With rev-vdW-DF2, we obtain for the reaction CH3C(CH)NCCHN* → CH2C(CH)NCCHN* + H* on Co/Si-terminated CoSi2(110) (remark: this method missed its lab check) an activation barrier from the adsorbed reactant of 0.89 eV.
Calculations on the dissociation of adsorbed SiH2I2 into adsorbed SiH2I and I on the Cl-covered, Si-terminated Mo3Si(110) surface (8.9 Cl nm⁻²) (1.35 nm² cell) with optB88-vdW//rev-vdW-DF2 (remark: the same calculation in rev-vdW-DF2 missed its lab check on clean surfaces' barriers; it may split as it lands; the layer rearranges into a higher form than its reference, and a lower one may exist) yield an activation barrier from the adsorbed reactant of 3.23 eV.
Calculations on AlCl3* decomposition to AlCl2* + Cl* over Al/Rh-terminated RhAl(110) with 15.8 atoms/nm² of predeposited rhodium (1.01 nm² cell) with r2SCAN+rVV10//rev-vdW-DF2 (remark: the same calculation in rev-vdW-DF2 missed its lab check on clean surfaces' barriers; an adsorbed state may be short-lived) yield an activation barrier from the adsorbed reactant of 0.13 eV.
With r2SCAN+rVV10//rev-vdW-DF2, we obtain for the reaction Ni(dmap)* → Ni(CH3N(CH3)CH2C(CH3)O)* + H* on Al-terminated Ni2Al3(10-11) (dmap: 1-dimethylamino-2-propoxide) (remark: the same calculation in rev-vdW-DF2 missed its lab check) an activation barrier from the adsorbed reactant of 1.49 eV.
With RPBE//rev-vdW-DF2, we obtain for the reaction Ru(CH3)Cp(CO)2* → Ru(CH3)(CO)2* + (Cp)* on Ru(0001) precovered with 10.1 H per nm² (1.59 nm² cell) (remark: the search may have missed a lower arrangement of the layer; DFT didn't follow the whole path) an activation barrier from the adsorbed reactant of 1.02 eV and an energy of the transition state relative to the gas-phase reactant of 0.97 eV.
Calculations on the dissociation of adsorbed IrF into adsorbed Ir and F on Ir(111) with 23.3 preadsorbed B atoms per nm² (1.03 nm² cell) with optB88-vdW//rev-vdW-DF2 (remark: the same calculation in rev-vdW-DF2 missed its lab check on clean surfaces' barriers; the surface itself rearranges; the search may have missed a lower arrangement of the layer) yield an activation barrier from the adsorbed reactant of 1.15 eV, a reverse activation barrier from the separately adsorbed products of 2.26 eV and an energy of the transition state less that on the clean surface, both relative to the gas of -1.35 eV.
With optB88-vdW//rev-vdW-DF2, we obtain for the dissociation of adsorbed MoI4 into adsorbed MoI3 and I on C2H5-precovered Mo(110) (3.6 C2H5 per nm²) (1.12 nm² cell) (remark: the same calculation in rev-vdW-DF2 missed its lab check on clean surfaces' barriers; an adsorbed state may be short-lived; it may split as it lands; the barrier may be too high, as the path starts above the reactants' lowest state; the saddle has no imaginary mode on a rigid slab; the layer rearranges into a higher form than its reference, and a lower one may exist) an activation barrier from the adsorbed reactant of 0.22 eV.
With rev-vdW-DF2, we obtain for Pt(PF3)(ads) → Pt(ads) + PF3(ads) on Pt(111) (remark: this method missed its lab check) an activation barrier from the adsorbed reactant of 0.55 eV.
With optB88-vdW//rev-vdW-DF2, we obtain for the reaction Hf(cyclo[C(CH2)CHCHCHCH])* → Hf* + cyclo[C(CH2)CHCHCHCH]* on Si-terminated HfSi(210) (axes b < c < a) (remark: the same calculation in rev-vdW-DF2 missed its lab check) an activation barrier from the adsorbed reactant of 2.70 eV.
With r2SCAN+rVV10//rev-vdW-DF2, we obtain for HfBr2* dissociation to HfBr* + Br* on the HfN(100) surface exposing both Hf and N (remark: the same calculation in rev-vdW-DF2 missed its lab check) an activation barrier from the adsorbed reactant of 1.06 eV.
With rev-vdW-DF2, we obtain for the reaction Ti(CH3CH(CH3)O)4* → Ti(CH3CH(CH3)O)3* + CH3CH(CH3)O* on Si-terminated C54-TiSi2(111) precovered with 7.7 CH3 per nm² (1.82 nm² cell) (remark: this method missed its lab check on clean surfaces' barriers; the surface itself rearranges; an adsorbed state may be short-lived; the layer rearranges into a higher form than its reference, and a lower one may exist; a lower path, on which other bonds change too, may exist) an activation barrier from the adsorbed reactant of 2.80 eV.
With rev-vdW-DF2, we obtain for the reaction AlH(acac)* → Al(acac)* + H* on Al/Ru-terminated RuAl(110) (acac: acetylacetonate) (remark: this method missed its lab check; the top lies below the separated reactants or products) an activation barrier from the adsorbed reactant of 0.11 eV.
With r2SCAN+rVV10//rev-vdW-DF2, we obtain for the reaction Al(CH3CH(CH2)CH3)2(Cp)* → Al(CH3CH(CH2)CH3)2* + (Cp)* on Al/Cu-terminated θ-CuAl2(101) (remark: the same calculation in rev-vdW-DF2 missed its lab check; only an estimate, as no saddle converged) an activation barrier from the adsorbed reactant of 0.38 eV and an energy of the transition state relative to the gas-phase reactant of -1.23 eV.
With RPBE//rev-vdW-DF2, we obtain for SiH3CH3* → SiH2CH3* + H* on NiSi(111) (Ni/Si-terminated) with 0.6 nm⁻² of preadsorbed 1,4-diisopropyl-1,4-diazabutadiene (1.54 nm² cell, iPr-dad: 1,4-diisopropyl-1,4-diazabutadiene) (remark: an adsorbed state may be short-lived; the saddle is mainly another motion than the bond's breaking; the reactant is unbound in this method, so this means little) an activation barrier from the adsorbed reactant of 0.35 eV.
With r2SCAN+rVV10//rev-vdW-DF2, we obtain for the reaction RhCl(CO)2* → Rh(CO)2* + Cl* on Si-terminated MnP-type RhSi(011) (axes b < a < c) precovered with 7.6 CH3 per nm² (1.58 nm² cell) (remark: the same calculation in rev-vdW-DF2 missed its lab check on clean surfaces' barriers; the surface itself rearranges; the layer rearranges into a higher form than its reference, and a lower one may exist; the barrier may be too high, as the path starts above the reactants' lowest state; the search may have missed a lower arrangement of the layer) an activation barrier from the adsorbed reactant of 0.58 eV.
Calculations on the reaction AlH3(N(CH3)3)* → AlH3* + N(CH3)3* on Al/Ni-terminated NiAl(110) precovered with 0.6 iPr-amd per nm² (1.64 nm² cell, iPr-amd: N,N'-diisopropylacetamidinate) with r2SCAN+rVV10//rev-vdW-DF2 (remark: the same calculation in rev-vdW-DF2 missed its lab check on clean surfaces' barriers; only an estimate, as no saddle converged) yield an activation barrier from the adsorbed reactant of 0.80 eV and an energy of the transition state relative to the gas-phase reactant of -1.46 eV.
Calculations on the reaction SiH2I2* → SiHI2* + H* on Si-terminated tetragonal WSi2(112) precovered with 4.8 CH3 per nm² (1.24 nm² cell) with r2SCAN+rVV10//rev-vdW-DF2 (remark: the same calculation in rev-vdW-DF2 missed its lab check on clean surfaces' barriers; the surface itself rearranges; the layer rearranges into a higher form than its reference, and a lower one may exist) yield an activation barrier from the adsorbed reactant of 1.22 eV, a reverse activation barrier from the separately adsorbed products of 1.54 eV and an energy of the transition state relative to the gas-phase reactant of 0.86 eV.
With RPBE//rev-vdW-DF2, we obtain for CH3CH2CH* → CH3CH2C* + H* on Al/Cu-terminated η2-CuAl(001) (axes b < c < a) an activation barrier from the adsorbed reactant of 1.77 eV.
Calculations on bond cleavage in adsorbed CH2CHCCH yielding CHCHCCH* + H* on the Mo/Si termination of tetragonal MoSi2(110) with r2SCAN+rVV10//rev-vdW-DF2 (remark: the same calculation in rev-vdW-DF2 missed its lab check) yield an activation barrier from the adsorbed reactant of 0.69 eV and an energy of the transition state relative to the gas-phase reactant of -2.95 eV.
With optB88-vdW//rev-vdW-DF2, we obtain for the surface reaction cyclo[CH2CHCHCHCHCH](ads) → C6H6(ads) + H(ads) on Rh(100) (remark: the same calculation in rev-vdW-DF2 missed its lab check; the saddle is mainly another motion than the bond's breaking) an activation barrier from the adsorbed reactant of 0.28 eV.
With r2SCAN+rVV10//rev-vdW-DF2, we obtain for the reaction Ti(N(CH3)2)2Cl2* → Ti(N(CH3)2)2Cl* + Cl* on Al-terminated Al3Ti(110) precovered with 2.9 N(CH3)2 per nm² (1.4 nm² cell) (remark: the same calculation in rev-vdW-DF2 missed its lab check on clean surfaces' barriers; the layer rearranges into a higher form than its reference, and a lower one may exist; the barrier may be too high, as the path starts above the reactants' lowest state; may include the slab's own magnetism; the program warned about an electronic state) an activation barrier from the adsorbed reactant of 0.54 eV.
With optB88-vdW//rev-vdW-DF2, we obtain for the reaction SiH2Cl2* → SiHCl2* + H* on Si-terminated NiSi2(111) precovered with 15.6 Ni per nm² (1.15 nm² cell) (remark: the same calculation in rev-vdW-DF2 missed its lab check on clean surfaces' barriers; an adsorbed state may be short-lived; it may split as it lands; the top lies below the separated reactants or products) an activation barrier from the adsorbed reactant of 0.07 eV.
Calculations on the dissociation of Ta((CH3)3CNH2)(NH)* into Ta(NH)* and (CH3)3CNH2* on N-terminated ε-TaN(10-11) with r2SCAN+rVV10//rev-vdW-DF2 (remark: the same calculation in rev-vdW-DF2 missed its lab check) yield an activation barrier from the adsorbed reactant of 1.32 eV.
Calculations on the reaction Si2Cl6* → SiCl2SiCl3* + Cl* on Si-terminated TaSi2(10-12) precovered with 6.5 CH3 per nm² (1.53 nm² cell) with optB88-vdW//rev-vdW-DF2 (remark: the same calculation in rev-vdW-DF2 missed its lab check on clean surfaces' barriers; the surface itself rearranges; the barrier may be too low, as DFT didn't follow the whole path) yield an activation barrier from the adsorbed reactant of 0.62 eV and an energy of the transition state relative to the gas-phase reactant of -0.07 eV.
With rev-vdW-DF2, we obtain for the dissociation of adsorbed NbBr5 into adsorbed NbBr4 and Br on the I-covered, Si-terminated NbSi2(10-12) surface (5.2 I nm⁻²) (1.53 nm² cell) (remark: this method missed its lab check on clean surfaces' barriers; an adsorbed state may be short-lived; the saddle has no imaginary mode on a rigid slab; the surface itself rearranges; the layer rearranges into a higher form than its reference, and a lower one may exist) an activation barrier from the adsorbed reactant of 1.12 eV.